DFT results

With r²SCAN, we obtain for BaRuPtAs₂ in I4/mmm, #139 a theoretical density of 8.90 g/cm^3, an energy relative to competing phases of 66 meV atom⁻¹, a cohesive energy of 4.75 eV atom⁻¹ and a DOS at the Fermi level of 0.53 per eV per atom.

Calculations on Ti2Nb7Cu in R-3m with r²SCAN yield a theoretical density of 7.86 g/cm^3, an energy relative to competing phases of 66 meV atom⁻¹, a cohesive energy of 5.80 eV atom⁻¹ and a DOS at the Fermi level of 0.99 per eV per atom.

With PBE, we obtain for Hf2CS MAX phase in P63/mmc a theoretical density of 11.13 g/cm^3, an energy relative to competing phases of -111 meV atom⁻¹, a cohesive energy of 7.25 eV atom⁻¹ and a DOS at the Fermi level of 0.15 per eV per atom.

Calculations on Zr₂AgH₂ in I4/mmm, #139 with rev-vdW-DF2 yield a theoretical density of 7.22 g/cm^3, an energy relative to competing phases of 80 meV atom⁻¹ and a DOS at the Fermi level of 0.68 per eV per atom.

Calculations on Ru₂VGa in P4/mmm, #123 with r²SCAN yield a theoretical density of 10.02 g/cm^3, an energy relative to competing phases of 65 meV atom⁻¹, a cohesive energy of 5.50 eV atom⁻¹ and a DOS at the Fermi level of 0.471 per eV per atom.

With PBE, we obtain for tetragonal BaNi₂P₄ a theoretical density of 5.03 g/cm^3, an energy relative to competing phases of -32 meV atom⁻¹, a cohesive energy of 4.31 eV atom⁻¹ and a DOS at the Fermi level of 0.39 per eV per atom.

With PBE, we obtain for Gd₂PtAl₆Si₄ in R3̄m, #166 a theoretical density of 5.05 g/cm^3, an energy relative to competing phases of -11 meV atom⁻¹, a cohesive energy of 4.51 eV atom⁻¹ and a DOS at the Fermi level of 0.29 per eV per atom.

Calculations on Fe2NiIrPt in R3m with r²SCAN yield a theoretical density of 14.12 g/cm^3, a cohesive energy of 5.48 eV atom⁻¹ and a DOS at the Fermi level of 0.597 per eV per atom.

Calculations on Cs₂V₂HF₅ in Amm2, #38 with r²SCAN+U yield a theoretical density of 4.23 g/cm^3 and an energy relative to competing phases of 28 meV atom⁻¹.

Calculations on MnV₂O₇ in C2, #5 with r²SCAN yield a theoretical density of 3.60 g/cm^3, an energy relative to competing phases of 20 meV atom⁻¹ and a cohesive energy of 5.55 eV atom⁻¹.

With r²SCAN, we obtain for K₂NaMoF₆ in Fm3̄m, #225 a theoretical density of 3.39 g/cm^3, an energy relative to competing phases of 7 meV atom⁻¹ and a cohesive energy of 4.30 eV atom⁻¹. Experiment gives it a density of 3.2 g/cm³ (elpasolite, powder).

With r²SCAN, we obtain for Ta₂Ni₃P in P6₃/mmc, #194 a theoretical density of 12.53 g/cm^3, a cohesive energy of 6.03 eV atom⁻¹ and a DOS at the Fermi level of 0.532 per eV per atom.

With r²SCAN+rVV10, we obtain for Sr₂SnI₆ in P3̄m1, #164 a theoretical density of 4.44 g/cm^3, an energy relative to competing phases of 16 meV atom⁻¹ and a cohesive energy of 3.24 eV atom⁻¹.

With r²SCAN, we obtain for Sr₂PH in R3̄m, #166 a theoretical density of 3.23 g/cm^3, an energy relative to competing phases of 105 meV atom⁻¹ and a cohesive energy of 3.29 eV atom⁻¹.

Calculations on NaSrFe₂O₆ in Fm3̄m, #225 with r²SCAN yield a theoretical density of 4.96 g/cm^3, an energy relative to competing phases of 71 meV atom⁻¹, a cohesive energy of 4.74 eV atom⁻¹ and a DOS at the Fermi level of 0.27 per eV per atom.

With r²SCAN+rVV10, we obtain for AcSnN in C2/m, #12 a theoretical density of 7.83 g/cm^3, an energy relative to competing phases of 95 meV atom⁻¹, a cohesive energy of 4.84 eV atom⁻¹ and a DOS at the Fermi level of 0.10 per eV per atom.

Calculations on Na₂SiSe₃ in C2/m, #12 with r²SCAN yield a theoretical density of 3.06 g/cm^3 and a cohesive energy of 3.39 eV atom⁻¹.

Calculations on Cs4Li2Sc4S9 in P3m1 with r²SCAN yield a theoretical density of 3.59 g/cm^3, an energy relative to competing phases of 51 meV atom⁻¹ and a cohesive energy of 4.40 eV atom⁻¹.

With r²SCAN, we obtain for Mg₇Pd in C2/m, #12 a theoretical density of 2.85 g/cm^3, an energy relative to competing phases of 56 meV atom⁻¹, a cohesive energy of 2.17 eV atom⁻¹ and a DOS at the Fermi level of 0.26 per eV per atom.

With PBE, we obtain for BaYbSn in Pnma, #62 a theoretical density of 6.30 g/cm^3, an energy relative to competing phases of -22 meV atom⁻¹, a cohesive energy of 2.89 eV atom⁻¹ and a DOS at the Fermi level of 0.26 per eV per atom.

Calculations on SrY2O4 in Cmcm with r²SCAN yield a theoretical density of 5.26 g/cm^3, an energy relative to competing phases of 32 meV atom⁻¹ and a cohesive energy of 6.65 eV atom⁻¹. As measured, SrY2O4 (Pnma) has a density of 5.28 g/cm³ (polycrystal, 298 K, 98.8% dense, geometric measurement).

Calculations on K₂Pt₂In in C2/m, #12 with r²SCAN yield a theoretical density of 7.18 g/cm^3, an energy relative to competing phases of 91 meV atom⁻¹, a cohesive energy of 3.37 eV atom⁻¹ and a DOS at the Fermi level of 0.33 per eV per atom.

Calculations on niobium mononitride in I4/m, #87 with r²SCAN yield a theoretical density of 6.78 g/cm^3, a cohesive energy of 6.59 eV atom⁻¹ and a DOS at the Fermi level of 0.442 per eV per atom. Measurements on NbN (NaCl type, Fm-3m) find a cohesive energy of 7.49 eV per atom. Measurements on NbN (hexagonal) find a density of 8.4 g/cm³.

Calculations on Zn2TiGeN4 in I-4 with r²SCAN yield a theoretical density of 5.47 g/cm^3, an energy relative to competing phases of 26 meV atom⁻¹ and a cohesive energy of 4.51 eV atom⁻¹.

With rev-vdW-DF2, we obtain for Li₂ZrP₂ in P3̄m1, #164 a theoretical density of 3.30 g/cm^3, an energy relative to competing phases of 4 meV atom⁻¹ and a DOS at the Fermi level of 0.09 per eV per atom.

With r²SCAN, we obtain for EuCo₂As₂ in I4/mmm, #139 a theoretical density of 8.29 g/cm^3, an energy relative to competing phases of -36 meV atom⁻¹, a cohesive energy of 4.13 eV atom⁻¹ and a DOS at the Fermi level of 0.52 per eV per atom.

With PBE, we obtain for thiospinel magnesium thiochromite a theoretical density of 3.21 g/cm^3, an energy relative to competing phases of 3 meV atom⁻¹ and a cohesive energy of 4.07 eV atom⁻¹.

Calculations on Cs3AuTe in P4/nmm with PBE yield a theoretical density of 4.48 g/cm^3, an energy relative to competing phases of 9 meV atom⁻¹ and a cohesive energy of 2.27 eV atom⁻¹.

Calculations on CsAgAu₂S₂ in Cmcm, #63 with r²SCAN+rVV10 yield a theoretical density of 6.72 g/cm^3 and a cohesive energy of 3.41 eV atom⁻¹.

With r²SCAN+D4, we obtain for SbPO2F6 in P-1 a theoretical density of 3.55 g/cm^3 and an energy relative to competing phases of -26 meV atom⁻¹.

With r²SCAN+rVV10, we obtain for AgHgSBr in P4/mmm a theoretical density of 6.60 g/cm^3, an energy relative to competing phases of 20 meV atom⁻¹ and a cohesive energy of 2.45 eV atom⁻¹. As measured, AgHgSBr (orthorhombic) has a density of 6.59 g/cm³ (X-ray density).

With r²SCAN+rVV10, we obtain for Th₂IrCl₂ in P3̄m1, #164 a theoretical density of 8.59 g/cm^3, a cohesive energy of 6.34 eV atom⁻¹ and a DOS at the Fermi level of 0.576 per eV per atom.